Calculated properties

At the DFT (r2SCAN) level, SrPbF4 [R-3m] shows a CBM effective mass of 0.60 mₑ. According to TPSS, scandium cobalt hydride (ScCoH6) [R-3m] has a CBM effective mass of 0.90 mₑ. At the DFT (r2SCAN) level, NaCuGaBO4 [I-4] shows a CBM effective mass of 0.40 mₑ. At the rMS-RPBEl level, CaMg5Se6 [Cm] shows a CBM effective mass of 0.24 mₑ.